Ru₃Ta₂ (I4/mmm), neutral Vac_{Ru} (next to 6 Ru and 8 Ta), 25-atom cell, Ru-rich by PBEsol => formation energy E_f 1.79 eV
Hf4TaNb3N8 (Pm), neutral Ta-on-Nb antisite (site 3 of 3), 32-atom cell, from the pure elements by PBEsol => formation energy E_f 0.11 eV
Zn₄CdMg₃S₈ (P3m1), neutral Vac_{Mg} (site 2 of 3), 64-atom cell, from the pure elements by PET-OMat-S (machine-learned potential) => formation energy E_f 5.01 eV
Sn₂SSe₃ (P3m1), neutral Sn_{S} (site 1 of 2), 36-atom cell, from the pure elements by SOGGA (remark: doubtful: it includes the strain energy of another functional's geometry) => formation energy E_f 1.11 eV
Zn₄Cd₄SSe₇ (P3m1), neutral Fᵢ, 48-atom cell, from the pure elements by PBEsol => formation energy E_f -1.66 eV
AlInB₂P₄ (Pmm2), neutral Vac_{P} (site 1 of 3), 32-atom cell, from the pure elements by r2SCAN => formation energy E_f 2.58 eV
Ga6N2P3As (P3m1), neutral Ga vacancy (next to 3 N and 1 P), 48-atom cell, from the pure elements by r2SCAN (remark: doubtful) => formation energy E_f 3.76 eV
BiYK₂S₄ (P2/m), neutral Vac_{K} (site 2 of 2), 32-atom cell, from the pure elements by optB86b-vdW (remark: doubtful: it includes the strain energy of another functional's geometry) => formation energy E_f 3.55 eV
Sr5Cu2O8 (I4/mmm), neutral Sr vacancy (site 2 of 2), 45-atom cell, from the pure elements by PET-OMat-S (machine-learned potential) => formation energy E_f 6.51 eV
In₂ScYN₄ (P2/m), neutral Vac_{N} (next to 3 In, 2 Sc and 1 Y), 32-atom cell, from the pure elements by MACE-MPA-0 (machine-learned potential) => formation energy E_f 1.92 eV
AlTi₂N (R3m), neutral Vac_{Ti} (site 1 of 2), 28-atom cell, from the pure elements by LDA (remark: doubtful: it includes the strain energy of another functional's geometry) => formation energy E_f 4.07 eV
Cs2Li2ZrSe4 (C222), neutral Cs vacancy, 36-atom cell, from the pure elements by PBEsol => formation energy E_f 3.47 eV